Calculated properties

r²SCAN gives an O atom (bonded to 1 In, 1 Ga and 1 Zn; 3.89 Å from the defect) at interstitial H (charge -1; as H on metal; nearest metals Zn at 1.7 Å, In at 1.8 Å, Zn at 2.9 Å, Ga at 3.2 Å and In at 3.4 Å) in amorphous phase of InGaZnO₄ (270 K/ps quench) (remark: such values missed their lab check; a learned potential made the glass; usually not the lowest form at this charge; includes a lasting rearrangement of the glass; the sign means little, as η is near 1) a C_Q(¹⁷O) of 4.97 MHz and a quadrupolar asymmetry of 1.